Computed values

- TiRhP in P-62m: r2SCAN unscreened plasma energy of free electrons 1.84 eV, least unscreened plasma energy over polarisations 1.68 eV, lowest plasmon 21.84 eV, sunlight absorbed by an opaque piece 45 %, daylight through a 10 nm film 23 %, width of hyperbolic range 0.00 eV